Simulation summary

Q: What does rev-vdW-DF2 give for the reaction Al(EtCp)(CH3)2* → Al(EtCp)(CH3)* + CH3* on Al/Ir-terminated IrAl(110) (remark: this method missed its lab check)?
A: The activation barrier from the adsorbed reactant is 0.31 eV and the energy of the transition state relative to the gas-phase reactant is -2.85 eV.

Task: estimate the scalar-relativistic ωB97M-V result for a free pair of neutral phosphorus and ruthenium atoms (zero of energy at infinitely separated atoms, lowest electronic state obtained) (remark: not checked against measurements).
Answer: interaction energy (1.1 Å apart) 59.89 eV, interaction energy (1.2 Å apart) 35.72 eV, interaction energy (1.3 Å apart) 20.47 eV, interaction energy (1.4 Å apart) 10.87 eV, interaction energy (1.5 Å apart) 4.821 eV and interaction energy (1.6 Å apart) 1.076 eV

Q: What does ωB97M-V//ωB97X-D3(BJ) give for the gas-phase reaction Hf(MeCp)2(CH3)2 + HOSiH2OSiH2OH → Hf(OSiH2OSiH2OH)(MeCp)2(CH3) + CH4 (second reactant: a molecular model of a pair of neighbouring silanols; surface modeled: silica)?
A: The Eckart tunneling factor at the highest transition state (100 °C) is 0.96, the Eckart tunneling factor at the highest transition state (200 °C) is 0.96, the Eckart tunneling factor at the highest transition state (300 °C) is 0.96 and the Eckart tunneling factor at the highest transition state (400 °C) is 0.96.

Task: estimate the DFT (r2SCAN) result for Cl on O's site in amorphous In-Ga-Zn oxide (In:Ga:Zn = 1:3:6) (at an O site originally bonded to Ga at 1.85 Å, Zn at 1.96 Å, Zn at 2.05 Å, In at 2.63 Å, Fermi level at the conduction band minimum, against ½Cl2 and ½O2) (remark: a learned potential made the glass; not checked against measurements; one site in one model).
Answer: formation energy (charge +1) 1.58 eV